DFT results

- hexagonal NiMg2, [11-20]–[1-100] shear strain: +0.75%: r²SCAN average DOS within approximately ±0.4 eV of the Fermi level 0.474 states/eV per atom, energy relative to the unstrained structure 0.116 meV/atom, τ_shear 0.305 GPa
- cubic GaCoFeV (space group F-43m, No. 216), +1.6% uniaxial strain parallel to [001]: SevenNet-l3i5 (machine-learned potential) atomic volume 12 A^3/atom
- trigonal AuCuKFrTe2 (space group P3m1, No. 156): PET-MAD-S 1.6 (machine-learned potential) stiffness matrix element C44 11.26 GPa, Hill-averaged Poisson ratio 0.281, longitudinal sound velocity vl (polycrystalline) 2.735 km s⁻¹, polycrystalline shear wave velocity 1.508 km s⁻¹, Debye temperature from elastic wave velocities 155.2 K
- orthorhombic V3HfCN2 (space group Imm2, No. 44): GGA-PBEsol formation enthalpy -1.0 eV/atom